rev-vdW-DF2//r2SCAN+rVV10 predicts that the etch step (*N)2(*NH)Si(NH2) + HF(g) → (*N)(*NH)SiF(NH2) + *NH (HF breaking the Si-N back bond (to *N)) on amorphous Si3N4 with 4.3 NH2 and 4.3 NH per nm² (at the Si that starts bonded to N at 1.71, N at 1.71, N at 1.81 and N at 1.85 Å, whose 1.85 Å bond breaks, 1.16 nm² cell) (remark: r2SCAN+rVV10 missed its lab check on barriers; a higher saddle may lie on the way; its edge-sharing tetrahedra may be unusually reactive; one patch of a glass that a learned potential made; one site of one small amorphous model; the surface is metastable, as it has a lower form) has a forward barrier from the adsorbed state of 1.35 eV, an ETS (relative to separated reactants) of 0.46 eV, a ΔE‡_rev of 2.38 eV and an effective barrier (largest energy rise from an earlier to a later state along the pathway) of 1.35 eV.

r2SCAN+rVV10 gives the etch step (*Ge)(*GeH)2GeF + HCl(g) → (*GeH)2GeClF + *GeH (HCl breaking the Ge-Ge back bond) on Ge(110) surface with each topmost Ge atom bonded to one H atom (in-plane cell area of 1.36 nm²) (remark: not checked against measurements) a pre-reaction adsorption energy (negative = favorable) of -0.32 eV and a product energy minus the sum of the isolated reactant energies of -0.24 eV.

harmonic transition-state theory on RPBE//rev-vdW-DF2 predicts that the reaction Ni(iPr-amd)2* → Ni(iPr-amd)* + iPr-amd* on Al-terminated NiAl(100) (iPr-amd: N,N'-diisopropylacetamidinate) (remark: an adsorbed state has a lower form, perhaps behind a barrier; the path may rise further; only an estimate, as no saddle converged; the reactant is unbound in this method, so this means little) has a log10 kf(200 °C) in s⁻¹ of 8.7, a log10 kf(300 °C) in s⁻¹ of 9.3 and a log10 kf(400 °C) in s⁻¹ of 9.7.

r2SCAN+rVV10 predicts that a single Rh adatom at a close-packed step of Au(100) (remark: this method missed its lab check on metal adatoms; the adatom is metastable, as it's lower once it enters or rearranges the surface; functionals disagree on its spin) has a ΔE_ads at the bottom of the step, from the free atom (negative for exothermic adsorption) of -4.077 eV.

rev-vdW-DF2 predicts that adsorbed CH₂ on CoAl(110) (mixed Al/Co termination, CH₃ precoverage 7.7 nm⁻²) (A = 0.91 nm²) has a shortest C–Co bond length between adsorbate and surface of 1.94 Å, a shortest C–Al bond length between adsorbate and surface of 2.12 Å and an adsorbate C–H bond length of 1.11 Å.

DFT-PBEsol gives the loosely packed step along the [112̄] direction on the (111) facet of CoSi₂ (structure fluorite, unreconstructed, terrace termination whole Si-Co-Si layer, step height one layer, vicinal plane (597), terrace width 13.2 Å, edge termination second in energy ranking in PBEsol at midway chemical potentials, minimum-coordination atom Si (5 neighbours), stoichiometric, mean over Si sites with 7 neighbours inside 2.76 Å) a z − z_bulk (z along the outward normal of the vicinal surface) of -0.03 Å and a mean bond-length relaxation (d − d_bulk)/d_bulk of -1.1 %.

binary-encounter-Bethe (BEB) theory on Hartree-Fock orbitals with an ωB97M-V threshold predicts that gaseous MgMe2 (name: dimethylmagnesium) (remark: this method missed its lab check) has a maximum total electron ionization cross section σ_max of 9.54 Å².

r2SCAN ΔSCF predicts that a random atom in amorphous Ga₂O₃ (pristine structure) (remark: not checked against measurements; a learned potential made the glass) has an average O 1s binding energy shift of the 5 O atoms coordinated by 4 Ga, with respect to the O average in the defect-free film of -0.05 eV.

r2SCAN+rVV10//rev-vdW-DF2 predicts that the decomposition of adsorbed TaCl₅ to adsorbed TaCl₄ and adsorbed Cl on aluminum-terminated Al₃Ta(110) with 17.2 preadsorbed aluminum atoms per square nanometer (A = 1.4 nm²) (remark: the same calculation in rev-vdW-DF2 missed its lab check on clean surfaces' barriers; no saddle was found on the path) has a peak energy of the proposed reaction pathway with respect to the gaseous reactant of -0.93 eV and a change in energy of the proposed path's highest point on going from the clean to the covered surface, both measured from the gas of 1.28 eV.

DD-r2SCAN gives interstitial Ni in monoclinic HfO2 (space group P21/c) (net spin 0 μB at charge +2 and 1 μB at charge +1) (remark: a lower electronic state was found; the host also self-traps holes; such values missed their lab check) an Eem^vert (h⁺ capture, initial q = +1) of 1.70 eV and a vertical photoionisation energy for hole release from charge state +2 of 4.49 eV.

r2SCAN with HSE06 band edges predicts that Ca replacing Be in wurtzite BeO has a most positive stable charge state of 1 e and a lowest charge state that is stable of -2 e.

r2SCAN + T-matrix and Boltzmann transport gives B in an interstitial position in GaN (charge state +1, free-carrier scattering neglected, defect concentration 1 × 10²⁰ cm⁻³) (remark: this method missed its lab check on dopants that give free carriers; the defect's scattering is probably a little low) a mean defect scattering rate of 1 THz phonons of 0.10 ns⁻¹, a mean defect scattering rate of 1.5 THz phonons of 0.58 ns⁻¹, a mean defect scattering rate of 2 THz phonons of 2.3 ns⁻¹, a mean defect scattering rate of 3 THz phonons of 29 ns⁻¹, a mean defect scattering rate of 4 THz phonons of 120 ns⁻¹ and a mean defect scattering rate of 6 THz phonons of 51 ns⁻¹.

DFT-HSE06 predicts that wurtzite AlN containing 25 at.% iron relative to total cations (σ = 0, single SQS configuration, Al₃₆Fe₁₂N₄₈) (remark: an electronic state is unsure) has a piezoelectrically stiffened longitudinal sound velocity along the c axis of 9.81 km s⁻¹.

rev-vdW-DF2 predicts that Cu(P(CH3)3)Cp adsorbed on Al-terminated θ-CuAl2(001) precovered with 3.3 (Cp) per nm² (A = 1.83 nm²) (remark: the search may have missed a lower arrangement of the layer) has an adsorbate Cu–P bond length of 2.11 Å, a max. C-P bond length (adsorbate) of 1.84 Å, a max. Cu-C bond length (adsorbate) of 2.22 Å and a C-C bond length of the adsorbed species of 1.43 Å.

RPBE on r2SCAN+rVV10 geometries gives one Cr atom adsorbed on 4% biaxially tensile-strained free-standing pristine monolayer 1H-WSe₂ (remark: the same calculation in r2SCAN+rVV10 missed its lab check; the top is a crossing of two electronic states) a transition-state energy relative to the isolated atom, for passage through the sheet of 0.23 eV.

HSE06 on r2SCAN geometries gives MgZnO₂, Pmc2₁ phase, with 3.12% of O replaced by F (1.3 × 10^21 cm^-3) (ordered alloy, periodic array of neutral dopants, site beside 2 Mg and 2 Zn, at the undoped r2SCAN lattice, site symmetry m, no spin-orbit coupling) (remark: not checked against measurements; another form is close in energy, and other methods may prefer it) a relative band velocity at EF (doped/undoped, with the dopant-array band-folding correction) of 1.01, a spectral weight retained by the unfolded band at EF of 97 %, a proportion of the band's wavefunction weight on F sites at E = EF of 1.5 % and a projection of the pristine host band onto the atom the dopant replaces, at the Fermi surface of 2.0 %.

transition-state theory on HSE06-D3(BJ)//r2SCAN+rVV10 predicts that the reaction O-Mn(EtCp)* + HCOOH → O-Mn(O2CH)* + EtCpH (co-reactant's ligand exchange; following O-H* + Mn(EtCp)2 → O-Mn(EtCp)* + EtCpH; the grafted Mn is bonded to one O and one OH of the surface) on hydroxylated (101) surface of α-cristobalite SiO₂, 4.9 OH nm⁻², all single silanols (surface supercell of 1.63 nm²) (remark: r2SCAN+rVV10 missed its lab check on barriers; the products lie above the transition state) has a log10 k (s⁻¹) for barrier crossing from the adsorbed state, 100 °C of 7.6, a log10 k (s⁻¹) for barrier crossing from the adsorbed state, 200 °C of 8.8, a log10 k (s⁻¹) for barrier crossing from the adsorbed state, 300 °C of 9.5 and a log10 k (s⁻¹) for barrier crossing from the adsorbed state, 400 °C of 10.1.

HSE06 ΔSCF gives an O atom (bonded to 4 Al at 1.82 to 2.04 Å; 4.3 Å from the defect's centre; 5.4 Å into the amorphous Al2O3 from the interface) at an O vacancy (charge +2; 3.7 Å into the amorphous Al2O3 from the interface) in a stack of amorphous SiO₂ with an amorphous Al₂O₃ overlayer (remark: atoms' shifts narrowly missed their lab check; one small model of the interface; includes a wider rearrangement of the stack) a core-level shift (CLS) of O 1s from its mean binding energy inside the pristine (defect-free) amorphous Al₂O₃ of 1.23 eV.

rev-vdW-DF2//r2SCAN+rVV10 gives the ligand transfer O* + WOF4 → O-WOF3* + F*, which hands F to a top Zn atom (originally bonded to 3 O) on bare wz-ZnO(101̄0) (cell area 1.34 nm²) (remark: not checked against measurements; a higher saddle may lie on the way) an activation energy Ea, referenced to the adsorbed state of 0.63 eV, an ETS relative to the separated reactants of -1.47 eV and a backward reaction barrier of 0.20 eV.

PBEsol on r2SCAN geometries predicts that Ir diffusion via vacancies in hexagonal Hf (space group P6₃/mmc) (substitutional on the Hf site, paired with V_Hf) (remark: the same calculation in r2SCAN missed its lab check on differences between solutes) has an activation energy of diffusion with equilibrium vacancies of 3.15 eV and a diffusion activation energy at constant vacancy concentration of 0.80 eV.

PBEsol on r2SCAN geometries predicts that Ca migration by the vacancy mechanism in HfC (space group Fm-3m) (on Hf's site, paired with a vacancy of Hf) (remark: not checked against measurements) has a solute–vacancy binding energy (positive = attractive) of 1.55 eV.

harmonic transition-state theory on optB88-vdW//rev-vdW-DF2 predicts that CH₂NH(a) → CH₂N(a) + H(a) on Ti₅Si₃(0001)-Si/Ti (remark: the same calculation in rev-vdW-DF2 missed its lab check on barriers; the program warned about an electronic state) has a log10 kf(200 °C) in s⁻¹ of 8.9, a log10 kf(300 °C) in s⁻¹ of 9.7, a log10 kf(400 °C) in s⁻¹ of 10.3, a base-10 logarithm of the per-site reverse rate constant in s⁻¹ at 300 °C and unit coverages of -5.7 and a log10 of the reaction probability per gas-surface collision at 300 °C of 0.0.

LDA + Landauer transport predicts that Ti at the Σ5(001) twist GB in fcc Cu (replacing Cu, 1.56 solute atoms per nm²) (remark: the same calculation in r2SCAN missed its lab check on pure metals' clean boundaries; what a magnetic solute adds depends strongly on the functional; the functionals differ on the solute's moment; may not be converged; its magnetic state is unsure) has a spin-up specific resistance of 0.842 fΩ m² and a spin-down RA product of 0.842 fΩ m².

r2SCAN+rVV10 predicts that one Ar atom in amorphous LaAlO3 (at one cell's bottleneck, in a ring of 1 Al, 3 La and 4 O atoms, centred 1.14 Å from the nearest atom of the undisturbed glass, closest contact Ar to O 2.52 Å) (remark: not checked against measurements; a learned potential made the glass; bonds of the glass change) has a permeation activation energy EP (maximum along the most favorable pathway through the glass, measured from the free gas) of 3.69 eV, a migration energy Em (deepest site to the peak of the lowest-barrier path across the glass) of 2.58 eV and a permeation-barrier zero-point correction ΔE_ZPE of 0.03 eV.